Formula & Space group & System & Method & Remark & Calculated least direct gap [eV] & experiment \\
\hline
BaCrO4 & Pnma & on the r2SCAN structure & DD-RSH-CAM with spin-orbit coupling & - & 6.32 & band gap = 2.63 eV \\
strontium bismuth oxide SrBi2O6 & P-31m & structure from r2SCAN relaxation & evGW0 & - & 3.54 & - \\
CrCl2 (chromium(II) chloride) & Pnnm & - & PBE+D3 & D3 may have made this false & 0.82 & - \\
tetragonal spinel lithium zinc niobate & - & - & r2SCAN0 & - & 5.96 & - \\
cesium silver indium chloride double perovskite & Fm-3m & - & PBE0 & - & 3.29 & - \\
AgCd2GaS4 & Pmn21 & on the r2SCAN structure & PBE0 & - & 2.88 & optical gap = 2.15 eV (orthorhombic, 300 K) \\
wurtzite zinc sulfide & P6_3mc & structure from r2SCAN relaxation & G0W0@PBE & - & 3.51 & band gap = 3.91 eV (2H, 2 K, gap at Gamma) \\
alpha-sodium molybdate & - & - & vdW-DF3-opt2 & - & 4.38 & optical gap = 4.57 eV (absorption edge from [F(R)hv]^2 plot, UV-Vis diffuse reflectance) \\
BaKB5O9 & P2_1/c & - & MS2 & - & 5.43 & - \\
rock-salt AgCl & Fm-3m & on the r2SCAN structure & r2SCAN0 & - & 5.63 & smallest direct gap = 5.15 eV \\
monticellite (CaMgSiO4) & Pnma & - & hybrid DFT (HSE06) & - & 6.52 & - \\
laurite (ruthenium disulfide) & - & - & vdW-DF-cx & - & 0.75 & smallest direct gap = 1.85 eV \\